First-principles data

LAK on r2SCAN geometries gives an O atom (bonded to 3 In and 1 Zn; 3.60 Å from the defect) at interstitial H (charge -1; as a hydroxyl; nearest metals In at 2.6 Å, In at 2.7 Å, Ga at 2.8 Å, In at 2.8 Å and In at 3.0 Å) in amorphous InGaZnO4 (cooled at 270 K/ps) (remark: such values missed their lab check; a learned potential made the glass; metals trap two of the electrons, and in HSE06 such forms are almost never as stable as charge +1; includes a lasting rearrangement of the glass) a ¹⁷O QCC (C_Q) of 1.85 MHz.